DFT results

crystal & space group & system & functional & lowest optical phonon at the zone centre (negative if imaginary) [cm⁻¹] \\
\hline
AgV2Ga4 & I4/mmm & - & PET-OMAD-S (machine-learned potential) & -43.00 \\
CsCl-type GaCo & - & ε_[001] = +1%, uniaxial & r²SCAN & 243.3 \\
PtSrO$_{3}$ & P6$_{3}$mc & in the SrNiO$_{3}$ lattice & GGA-PBEsol & -44.13 \\
Al$_{4}$NAs$_{3}$ & Amm2 & - & r²SCAN & 62.88 \\